First-principles data

According to r2SCAN+rVV10, As2S3(301) (I2_13) (remark: may be polar) has a surface energy of 0.25 J/m². According to r2SCAN, Ca21HgSn6Te28(0001) (R-3) (remark: may be polar) has a surface energy of 0.76 J/m². At the r2SCAN+D3 level, Ca2ZrSnN4(121) (P2/c) shows a surface energy of 1.22 J/m². According to r2SCAN, La2Be2O5(11-2) (C2/c) has a surface energy of 1.02 J/m². At the r2SCAN level, KNbTeO6(110) (Ima2) shows a surface energy of 0.86 J/m². According to r2SCAN, LaAgTa2O7(210) (P4_122) has a surface energy of 1.34 J/m². At the r2SCAN level, TiTa2Co2CuInSn2(130) (Imm2) (NM calculation) shows a surface energy of 2.12 J/m². According to r2SCAN, ZrTaC2(20-21) (P6_3/mmc) has a surface energy of 2.55 J/m². According to r2SCAN, Ca6Cd2As2S5(021) (Cmmm) has a surface energy of 0.53 J/m². At the r2SCAN level, the (110) surface of AcSCl (F-43m) shows a surface energy of 0.48 J/m². At the r2SCAN+rVV10 level, PtSiS(100) (P2_13) shows a surface energy of 1.53 J/m². At the r2SCAN level, CaSc4O6(013) (Cmcm) shows a surface energy of 1.16 J/m². At the r2SCAN level, the (30-34) surface of Sr6RhCu5As6 (P-62m) shows a surface energy of 0.87 J/m². According to r2SCAN+rVV10, the (0001) surface of RaB2O4 (R3c) has a surface energy of 0.44 J/m². According to r2SCAN, Mg2TlSn2As5(100) (C2) has a surface energy of 0.66 J/m². At the r2SCAN level, Ru14B9(0001) (P-6) shows a surface energy of 2.59 J/m².